First-principles data

According to r2SCAN+U, copper titanium oxide (Cu2Ti3O7) in #2 has a shear modulus of 47 GPa and a Young's modulus of 128 GPa.
At the an optimally tuned hybrid level, thallium erbium zinc sulfide (TlErZnS3) in #63 (remark: 4f levels left out) shows a computed band gap of 3.50 eV.